Computed values

When C22H28N2O2S2 (C2) is calculated with r2SCAN+rVV10 shifted to the HSE06 gap, the photon energy at which the direct absorption coefficient reaches 1 μm⁻¹ is 4.90 eV, the computed blueshift of the absorption onset from the bandgap is 0.68 eV, the photon energy at which the direct absorption coefficient reaches 10 μm⁻¹ is 5.89 eV, the optical absorption coefficient for vertical transitions at a wavelength of 589 nm is 0.00 per μm and the photovoltaic efficiency limit of a 0.5 μm film from direct optical transitions is 0.0 %.

We ran DFT (r2SCAN) on Pd6CuIn5 (Immm) and found that its elastic stiffness constant C11 is 207 GPa, its elastic stiffness constant C12 is 132 GPa, its elastic stiffness constant C13 is 79.5 GPa, its elastic stiffness constant C22 is 148 GPa, its elastic stiffness constant C23 is 128 GPa and its elastic stiffness constant C33 is 201 GPa.

When NaTl4Br5 (Immm) is calculated with r2SCAN+rVV10 shifted to the HSE06 gap, the refractive index n (λ → ∞) is 2.13, the electronic dielectric constant is 4.56, the index of refraction at 589 nm is 2.25, the double refraction at long wavelengths is 0.058, the optical birefringence at 589 nm is 0.067 and the V_d is 13.

When CaRh2GaP (I4mm) is calculated with DFT (r2SCAN), the imaginary part of the interband dielectric function at 0.5 eV is 20, the imaginary part of the interband dielectric function at 0.75 eV is 31, the imaginary part of the interband dielectric function at 1 eV is 19, the imaginary part of the interband dielectric function at 1.25 eV is 16, the imaginary part of the interband dielectric function at 1.5 eV is 15 and the imaginary part of the interband dielectric function at 2 eV is 19.

We ran r2SCAN+rVV10 on CsBiSnBr6 (P312) and found that its absolute value of the nuclear quadrupole coupling constant of bromine is 123 MHz and its highest ν_NQR(Br) is 70.5 MHz.

When NiRu2Ir9 (P4/mmm) is calculated with DFT (r2SCAN), the orbital-resolved DOS at E_F for Ni 3d (eV⁻¹ per Ni atom) is 1.04, the orbital-resolved DOS at E_F for Ru 4d (eV⁻¹ per Ru atom) is 0.88 and the orbital-resolved DOS at E_F for Ir 5d (eV⁻¹ per Ir atom) is 0.76.

We ran hybrid DFT (HSE06) on Mn3Cr2O8 (C2/m) and found that its computed E_g^dir is 2.97 eV.

When Sr7Mn4O13 (P21/c) is calculated with r2SCAN+U, the maximum local spin magnetic moment μ_spin within a sphere is 3.10 Bohr magnetons and the stabilization energy of the best altermagnetic state over the best competing magnetic state is -40 meV per magnetic atom.

When Ca2YNpN4 (P2/m) is calculated with r2SCAN shifted to the HSE06 gap, the computed blueshift of the absorption onset from the bandgap is 0.03 eV, the photon energy at which the direct absorption coefficient reaches 10 μm⁻¹ is 2.40 eV, the optical absorption coefficient for vertical transitions at a wavelength of 589 nm is 4.4 per μm and the photovoltaic efficiency limit of a 0.5 μm film from direct optical transitions is 27.2 %.

When ZnSc6S4 (Cmcm) is calculated with DFT (r2SCAN), the imaginary part of the interband dielectric function at 0.5 eV is 62, the imaginary part of the interband dielectric function at 0.75 eV is 40, the imaginary part of the interband dielectric function at 1 eV is 29, the imaginary part of the interband dielectric function at 1.25 eV is 22, the imaginary part of the interband dielectric function at 1.5 eV is 20 and the imaginary part of the interband dielectric function at 2 eV is 9.9.

We ran r2SCAN+rVV10 on HgInSCl (R3m) and found that its energy above the ground-state hull is 77 meV atom⁻¹, its cohesive energy is 2.68 eV/atom, its theoretical density is 5.89 g/cm^3 and its ΔH_f (incl. SOC) is -0.713 eV/atom.

We ran DFT (r2SCAN) on Cr3Te2S2 (C2/m) and found that its magnitude of the Te spin magnetic moment with spin-orbit coupling is 0.17 Bohr magnetons and its total spin moment (SOC included) is 10.01 μB per formula unit.

We ran DFT (r2SCAN) on HfZr5In4 (P4/mmm) and found that its real permittivity ε′ at 633 nm is 1.2 and its imaginary relative permittivity (2nk) at 633 nm is 18.

We ran DFT (r2SCAN) on HgCdOSe (Pca21) and found that its principal EFG component V_zz at the Cd site is 11.5 ×10²¹ V/m², its EFG asymmetry parameter η at the Cd site is 0.46, its principal EFG component V_zz at the O site is -2.32 ×10²¹ V/m², its EFG asymmetry parameter η at the O site is 0.55, its absolute value of the nuclear quadrupole coupling constant of oxygen is 1.44 MHz and its highest ν_NQR(O) is 0.410 MHz.

We ran r2SCAN+rVV10 on C12H14O4S (P21) and found that its enthalpy of formation is -0.3 eV/atom.

When LiMnPO4·H2O (Pna21) is calculated with r2SCAN+U, the computed band gap is 4.2 eV.